Simulation summary

compound & space group & theory & Voigt–Reuss–Hill shear modulus [GPa] & Young's modulus (Voigt–Reuss–Hill average) [GPa] & VRH Poisson's ratio & polycrystalline P-wave velocity [km s⁻¹] & v$_t$ (polycrystal) [km s⁻¹] & Θ$_D$ (elastic) [K] \\
\hline
AgMg$_3$Nb$_6$ & Amm2, #38 & PET-OMat-S (machine-learned potential) & 39.69 & 104.0 & 0.310 & 4.752 & 2.491 & 310.0 \\